Computed values

compound  symmetry  case  theory  remark  result
Hf5ZrC  Cm  -  DFT-LDA  doubtful: it includes the strain energy of another functional's geometry  formation energy -0.21 eV atom⁻¹
NbSe2H  R3m  -  HSE06+D3(BJ)  -  formation energy -0.91 eV atom⁻¹
Mo5W2Zr  I4/mmm  -  DFT-LDA  -  DOS near E_F (about ±0.2 eV) 0.549 states/eV per atom
InAuAg2  R3m  with the lattice vectors of Ag2ZnIn  GGA-PBEsol  -  DOS near E_F (about ±0.2 eV) 0.312 states/eV per atom; ħω_p (directional average) 7.206 eV; ab-plane unscreened plasma frequency 7.370 eV; free-carrier plasma energy in the c direction 6.866 eV; ρ_0λ averaged over transport directions 10.86 10⁻¹⁶ Ω m²; (ρλ)_ab 10.57 10⁻¹⁶ Ω m²
CdHg4SeTe4  R3m  -  optB88-vdW  -  formation energy -0.23 eV atom⁻¹
Ga2Cu2ZrSc  P-6m2  -  GGA-PBEsol  -  formation energy -0.51 eV atom⁻¹
FeRh2In  P4/mmm  -3% uniaxial strain along [100]  GGA-PBEsol  -  DOS near E_F (about ±0.2 eV) 0.788 states/eV per atom; mean Fermi velocity ⟨v_F⟩ 2.484 10⁵ m/s; spin polarization around the Fermi energy -67.97 %; largest on-site spin moment 3.226 Bohr magnetons; energy difference ΔE with respect to the unstrained lattice 1.202 meV per atom; uniaxial normal stress (compression negative) -1.281 GPa
Ga4P2AsSb  P-4m2  -  GFN1-xTB (tight binding)  -  arithmetic mean of the Voigt and Reuss shear moduli 29.22 GPa; VRH Young's modulus 75.91 GPa; elastic stiffness constant C11 105.2 GPa; elastic stiffness constant C12 35.69 GPa; elastic stiffness constant C13 48.24 GPa; elastic stiffness constant C33 92.09 GPa
Cu2HfY3  P4/mmm  -  HSE  -  DOS near E_F (about ±0.2 eV) 0.688 states/eV per atom
NaYO2  C2/m  -  RPA@r²SCAN  -  formation energy -3.10 eV atom⁻¹
Zn2HgCdS4  Cm  +1.5% axial strain in the [010] direction  HSE  -  calculated band gap 2.06 eV
kesterite-type ZnCu2GeTe4  -  -1% equibiaxial strain in (001)  HSE  -  calculated min. direct gap 0.857 eV; energy difference ΔE with respect to the unstrained lattice 1.217 meV per atom; half-trace of the in-plane stress tensor (compression negative) -0.713 GPa
ScCuSe2  P-421m  -  GW (G0W0@r²SCAN)  -  calculated min. direct gap 1.589 eV
ZnFr4As2  R-3m  -  HSE  -  formation energy -0.43 eV atom⁻¹
AlGa3As2Sb2  Pmm2  -  optPBE-vdW  -  bulk modulus K 50 GPa
AlInScN3  P3m1  -  r²SCAN  -  CBM effective mass 0.57 mₑ